SiH2CH3/NbSi2(10-12) (Si-terminated) by rev-vdW-DF2 => shortest bond between an Si atom of the adsorbate and an Si atom of the surface 2.50 Å, minimum adsorbate–surface Si–Nb distance 2.62 Å, minimum adsorbate–surface H–Nb distance 1.88 Å, C–H bond length in the adsorbate 1.10 Å, C–Si bond length in the adsorbate 1.89 Å, Si–H bond length in the adsorbate 1.72 Å
SiClI2 adsorbed on Si-terminated ZrSi2(021) (axes c < a < b) by rev-vdW-DF2 => shortest bond between an Si atom of the adsorbate and an Si atom of the surface 2.30 Å, minimum adsorbate–surface I–Zr distance 3.35 Å, Cl–Si bond length in the adsorbate 2.07 Å, maximum Si–I bond distance in the adsorbate 2.55 Å
SiHCl adsorbed on Si-terminated C49-TiSi2(021) (axes a < c < b) by rev-vdW-DF2 => shortest bond between an Si atom of the adsorbate and an Si atom of the surface 2.40 Å, Si–H bond length in the adsorbate 1.50 Å, Si–Cl bond length in the adsorbate 2.10 Å
SiCl(ads) on Si-terminated MoSi2(112), tetragonal phase by rev-vdW-DF2 (remark: the surface itself rearranges) => shortest bond between an Si atom of the adsorbate and an Si atom of the surface 2.38 Å, minimum adsorbate–surface Si–Mo distance 2.64 Å, Si–Cl bond length in the adsorbate 2.09 Å
SiH3 coadsorbed with a pre-existing acetylacetonate adlayer (1.9 acac per nm²) on a Ni/Si-terminated NiSi(111) slab, 1.54 nm² cell, acac: acetylacetonate by rev-vdW-DF2 => shortest bond between an Si atom of the adsorbate and an Si atom of the surface 2.37 Å, Si–H bond length in the adsorbate 1.50 Å
SiF2CH3(ads) on Si-terminated WSi2(112), tetragonal phase by rev-vdW-DF2 => shortest bond between an Si atom of the adsorbate and an Si atom of the surface 2.35 Å, C–H bond length in the adsorbate 1.10 Å, C–Si bond length in the adsorbate 1.86 Å, Si–F bond length in the adsorbate 1.61 Å